Q: What does optB88-vdW//r²SCAN+rVV10 give for the reaction [C6H5S]* + MoCl5 → Cl* + [C6H5S]MoCl4 at a full inhibitor layer of benzenethiol (bound by PhSH + NH2* → C6H5S* + NH3; 3.4 per nm²) on amorphous Si3N4 with 4.3×10¹⁴ cm⁻² NH2 and 4.3×10¹⁴ cm⁻² NH (1.16 nm² supercell) (remark: not checked against measurements; from a constrained structure, not a true saddle; its edge-sharing tetrahedra may be unusually reactive; one patch of a glass that a learned potential made; the slab has a lower form)?
A: The transition-state energy relative to the separated reactants is 0.50 eV and the energy barrier with respect to the adsorbed state is 1.25 eV.

Q: What does r²SCAN+rVV10 give for the reaction Ru(tmm)(CO)3 → C7H5O3Ru* + H* (by C-H scission; Ru(tmm)(CO)3 = tricarbonyl(trimethylenemethane)ruthenium) at a full inhibitor layer of aniline (bound by aniline → C6H6N* + ½ H2; 2.0 per nm²) on clean cobalt (0001) surface (1.47 nm² supercell) (remark: not checked against measurements; the inhibitors move aside, over an unknown barrier; the top may be a constrained point on the way into the layer)?
A: The transition-state energy relative to the separated reactants is 0.01 eV and the ΔETS, inhibited minus uninhibited surface, each at its best site is 2.39 eV.

Task: estimate the r²SCAN+rVV10 result for the reaction Hf(NMe2)4 → Hf(NMe2)3* + NMe2* (Hf(NMe2)4 = tetrakis(dimethylamido)hafnium) at a full inhibitor layer of 1,2,4-triazole (bound by triazole → C2H3N3*; 3.8 per nm²), less one molecule per cell, on clean ruthenium (0001) surface (1.57 nm² supercell) (remark: not checked against measurements; the inhibitors move aside, over an unknown barrier; the top may be a constrained point on the way into the layer).
Answer: transition-state energy relative to the separated reactants -0.95 eV and ΔETS, inhibited minus uninhibited surface, each at its best site 2.25 eV

Q: What does r²SCAN+rVV10 give for the reaction MoCl5 → MoCl4* + Cl* at a full inhibitor layer of trimethoxy(propyl)silane (bound by Si(nPr)(OMe)3 → SiC5H13O2* + CH2O* + ½ H2; 2.0 per nm²) on bare W(110) (1.48 nm² cell) (remark: not checked against measurements; an unconfirmed saddle; the reference layer relaxed to a lower form)?
A: The transition-state energy relative to the separated reactants is -1.84 eV, the energy barrier with respect to the adsorbed state is 0.72 eV and the ΔETS, inhibited minus uninhibited surface, each at its best site is 4.92 eV.

Q: What does r²SCAN on r²SCAN+rVV10 geometries give for the reaction Si-F + H2O → Si-OH + HF of one molecule with one Si-F bond in fluorosilicate glass (SiOF) with 7% F (modelled as Si36F8O68) (at one 1.58 Å bond picked as typical, with the attacked Si bonded to F at 1.58, O at 1.60, O at 1.62 and O at 1.62 Å, and the leaving F to 1 Si) (remark: barely checked against measurements; the glass is a bond-switching model; probably about 0.2 eV too low, to judge by coupled cluster on molecules)?
A: The TS energy (relative to the isolated molecule and bare glass) is 1.07 eV and the reaction barrier measured from the molecule's most stable state beside the bond is 1.35 eV.

Q: What does PBE0-D3(BJ) on r²SCAN+rVV10 geometries give for the reaction Si-O + HF → Si-F + H-O of one molecule with one Si-O bond in Si4O5N2 in the amorphous state (for one reaction site picked to give a low-energy product, where O joining 2 Si at 91° is displaced from Si bonded to 2 O and 2 N, breaking a 1.65 Å bond) (remark: barely checked against measurements; a learned potential made the glass; probably about 0.2 eV too low, to judge by coupled cluster on molecules; the attacked bond doesn't fully break)?
A: The TS energy (relative to the isolated molecule and bare glass) is 0.44 eV and the reaction barrier measured from the molecule's most stable state beside the bond is 0.46 eV.

Task: estimate the PBE0-D3(BJ) on r²SCAN+rVV10 geometries result for the reaction Si-O + H2O → Si-OH + H-O of one molecule with one Si-O bond in SiO2 in the amorphous state (local geometry of one site selected for a low transition state: Si–O 1.63 Å, Si–O–Si 117°, 4 O nearest neighbours at the attacked Si, 2 Si at the leaving O) (remark: barely checked against measurements; a learned potential made the glass; probably about 0.2 eV too low, to judge by coupled cluster on molecules; the attacked bond doesn't fully break).
Answer: TS energy (relative to the isolated molecule and bare glass) 0.47 eV and reaction barrier measured from the molecule's most stable state beside the bond 0.80 eV

Q: What does rev-vdW-DF2//r²SCAN+rVV10 give for the reaction O-[C3H7Cl2Si]* + MoO2Cl2 → O-MoOCl2(O[C3H7Cl2Si])* at a full inhibitor layer of trichloro(propyl)silane (bound by Si(nPr)Cl3 + H* → SiC3H7Cl2* + HCl; 2.7 per nm²) on a-Al2O3 (7.2 OH/nm²) (1.11 nm² supercell) (remark: not checked against measurements; an unconfirmed saddle; one patch of a glass that a learned potential made; the slab has a lower form)?
A: The transition-state energy relative to the separated reactants is 0.47 eV and the energy barrier with respect to the adsorbed state is 1.09 eV.

Task: estimate the r²SCAN+rVV10 result for the reaction Ru(PhEt)(Et-chd) → Ru(PhEt)* + Et-chd* (Ru(PhEt)(Et-chd) = (1-ethyl-1,4-cyclohexadiene)(ethylbenzene)ruthenium) at a full inhibitor layer of butanethiol (bound by BuSH → C4H9S* + ½ H2; 5.6 per nm²) on bare TiN(100) slab (1.78 nm² supercell) (remark: not checked against measurements; from a constrained structure, not a true saddle; its electronic state is in doubt; the inhibitors move aside, over an unknown barrier; the reference layer relaxed to a lower form).
Answer: transition-state energy relative to the separated reactants 7.96 eV, energy barrier with respect to the adsorbed state 8.47 eV and ΔETS, inhibited minus uninhibited surface, each at its best site 7.85 eV

Q: What does rev-vdW-DF2//r²SCAN+rVV10 give for the reaction O-[C3H7Cl2Si]* + Hf(NMe2)4 → O-Hf(NMe2)3* + [C3H7Cl2Si]NMe2* (Hf(NMe2)4 = tetrakis(dimethylamido)hafnium) at a full inhibitor layer of trichloro(propyl)silane (bound by Si(nPr)Cl3 + H* → SiC3H7Cl2* + HCl; 2.5 per nm²) on a-HfO2 (6.7 OH/nm²) (1.19 nm² supercell) (remark: not checked against measurements; one patch of a glass that a learned potential made)?
A: The transition-state energy relative to the separated reactants is 1.95 eV and the energy barrier with respect to the adsorbed state is 2.71 eV.

Q: What does PBE0-D3(BJ) on r²SCAN+rVV10 geometries give for the reaction Si-N + HF → Si-F + H-N of one molecule with one Si-N bond in hydrogenated amorphous silicon carbonitride (SiCN:H) with 39% H (modelled as Si36N22C28H54) (at one 1.77 Å bond picked for a low transition state, with the attacked Si bonded to 1 H and 3 N, and the leaving N to 1 H and 2 Si at angles of 114° and 126° to the bond) (remark: barely checked against measurements; the glass is a bond-switching model; probably about 0.2 eV too low, to judge by coupled cluster on molecules; the highest of 2 saddles)?
A: The TS energy (relative to the isolated molecule and bare glass) is -0.22 eV and the reaction barrier measured from the molecule's most stable state beside the bond is 0.45 eV.

Q: What does r²SCAN+rVV10 give for the reaction Si-O + HCl → Si-Cl + H-O of one molecule with one Si-O bond in phosphosilicate glass (PSG) with P:Si = 1:8 (Si32P4O74 model) (averaged over 3 representative bonds) (remark: barely checked against measurements; the glass is a bond-switching model; probably about 0.2 eV too low, to judge by coupled cluster on molecules; at some sites a higher saddle may lie on the way)?
A: The TS energy (relative to the isolated molecule and bare glass) is 1.72 eV and the reaction barrier measured from the molecule's most stable state beside the bond is 1.97 eV.

Task: estimate the r²SCAN+rVV10 result for the reaction Ru(EtCp)2 → Ru(EtCp)* + EtCp* (Ru(EtCp)2 = bis(ethylcyclopentadienyl)ruthenium) at a full inhibitor layer of 1-hexyne (bound by BuCCH → C6H9* + ½ H2; 6.1 per nm²) on clean copper (111) surface (1.48 nm² supercell) (remark: not checked against measurements; a structure isn't fully relaxed; a surface atom is drawn up, over an unknown barrier; from a constrained structure, not a true saddle; its electronic state is in doubt).
Answer: transition-state energy relative to the separated reactants 5.82 eV, energy barrier with respect to the adsorbed state 6.23 eV and ΔETS, inhibited minus uninhibited surface, each at its best site 5.95 eV

Task: estimate the HSE06-D3(BJ)//r²SCAN+rVV10 result for the reaction O-H* + HfCl4 → O-HfCl3* + HCl at a full inhibitor layer of butanethiol (bound by BuSH + OH* → C4H9S* + H2O; 3.0 per nm²), less one molecule per cell, on hydroxylated m-ZrO2(-111), bridging OH coverage 4.5 nm⁻² (1.33 nm² supercell) (remark: not checked against measurements; from a constrained structure, not a true saddle; the products lie above the transition state).
Answer: transition-state energy relative to the separated reactants -2.44 eV and ΔETS, inhibited minus uninhibited surface, each at its best site 0.37 eV

Q: What does ωB97M-V//r²SCAN+rVV10 give for the reaction NH3(g) → NH2* + H* (dissociative adsorption; NH2 goes to the Ga atom and H to the N atom) at two bonded surface atoms (bare Ga and bare N) on bare Al0.5Ga0.5N(10-10) surface (1.27 nm² surface cell) (remark: r2SCAN+rVV10 missed its lab check on barriers; one random arrangement of the alloy)?
A: The transition-state energy relative to the separated reactants is -0.69 eV and the activation energy for the back reaction is 1.43 eV.

Task: estimate the rev-vdW-DF2 on r²SCAN+rVV10 geometries result for the reaction Hf-N + H2O → Hf-OH + H-N of one molecule with one Hf-N bond in Hf2Si2O5N2 in the amorphous state (at one 2.17 Å bond picked as typical, with the attacked Hf bonded to 3 N and 5 O, and the leaving N to 1 Si and 3 Hf at angles of 90°, 109° and 125° to the bond) (remark: barely checked against measurements; a learned potential made the glass; other bonds change too; probably about 0.2 eV too low, to judge by coupled cluster on molecules; the search is unsure in glasses with a metal; the attacked bond doesn't fully break; a higher saddle may lie on the way).
Answer: TS energy (relative to the isolated molecule and bare glass) 0.80 eV and reaction barrier measured from the molecule's most stable state beside the bond 0.88 eV